First-principles data

Formula  System  Method  Remark  Result
Ge-H bond cleavage in Ge(SiH3)(OH)2-H (a cluster model of SiGe) by F⁻ in aqueous solution  3 extra explicit H2O, [etchant] = 1 M, associative pathway  DLPNO-CCSD(T)/CBS//B3LYP-D4 plus ωB97M-V/SMD solvation  this method missed its lab check; in ωB97M-V/SMD it lies below a neighboring minimum, so is no barrier from that side  relative Gibbs energy of the third transition state (hydrogen transfer, 25 °C, separated reactants = 0) 142.4 kJ mol⁻¹
Pt(111) with 0.9 F/nm² on the terrace  etch step *Pt + *F → PtF(g) (the Pt is an adatom, and takes F from the terrace), A = 1.07 nm² per surface cell  r2SCAN+rVV10  not checked against measurements; another form of the site takes a further ligand with no barrier; its electronic state is in doubt; the open-shell product is less sure  reaction energy with the separated products as the final state 4.05 eV
surface reaction MoO2Cl2_ads → MoO2Cl_ads + Cl_ads on Mo(110) with 23.2 × 10¹⁴ cm⁻² of preadsorbed B  lateral cell area: 1.12 nm²  r2SCAN+rVV10//rev-vdW-DF2  the same calculation in rev-vdW-DF2 missed its lab check on clean surfaces' barriers  transition-state energy relative to the adsorbed reactant 0.58 eV; apparent activation energy relative to the gas-phase reactant -1.34 eV; coverage-induced shift of the transition-state energy from its clean-surface value, both relative to the gas phase 3.71 eV
the aqueous cleavage of the Si-Br bond of Si(SiH3)3-Br (a cluster model of silicon after a halogen's etch) by acid hydrolysis with H3O⁺  3 further explicit waters, etchant at 1 mol/L, associative path  ωB97M-V/SMD//B3LYP-D4  this method missed its lab check; probably too high, as the hydronium must stay beside the bond  free energy of the adduct intermediate relative to the isolated reactants at 25 °C 57.0 kJ mol⁻¹; relative free energy of the product complex (PC) at 25 °C, with the sum of the isolated reactants set to zero 63.0 kJ mol⁻¹
a-InGaZnO (In:Ga:Zn = 4:2:3)  O atom (bonded to 3 In and 1 Zn; 2.86 Å from the defect) at interstitial H (charge -1; as a hydroxyl; nearest metals Zn at 2.4 Å, Zn at 2.6 Å, Ga at 2.7 Å, In at 2.8 Å and In at 2.8 Å)  LAK on r2SCAN geometries  such values missed their lab check; a learned potential made the glass; metals trap two of the electrons, and in HSE06 such forms are almost never as stable as charge +1  ¹⁷O C_Q 2.32 MHz
first intermediate in the aqueous cleavage of the Si-N bond of Si(OSiH3)2(NH2)-NHSiH3 (a cluster model of silicon oxynitride) by OH⁻  3 further explicit waters, etchant at 1 mol/L, associative path; at this point: adduct  ωB97M-V/SMD//B3LYP-D4  -  Wiberg index of the scissile Si–N bond to the leaving group 0.74; IAO partial charge of the central Si 1.76 e; leaving N atom charge (IAO) -1.17 e
the gas-phase reaction Al(Me-amd)(C2H5)2 → AlH(Me-amd)(C2H5) + C2H4  Me-amd: N,N'-dimethylacetamidinate  rev-vdW-DF2//PBE0-D3(BJ)  the same calculation in ωB97M-V missed its lab check  enthalpy of reaction at 298 K 112.5 kJ mol⁻¹
amorphous InGaZnO4 of low density (5.53 g/cm³)  O atom (neighbours Ga at 1.88 Å (which has 3 O), Ga at 1.89 Å (4 O), In at 2.20 Å (5 O); 2.45 Å from the defect) at an O vacancy (charge +1; the missing O was bonded to 2 In and 2 Ga; nearest metals Ga at 1.9 Å, In at 2.1 Å, Ga at 2.5 Å, In at 2.6 Å and Ga at 3.4 Å)  DFT (r2SCAN)  a learned potential made the glass; this form is never the stable one in HSE06  spin-up minus spin-down s-electron count in the atomic PAW sphere 0.005 electrons; α minus β p-electron population in the atom's PAW sphere 0.046 electrons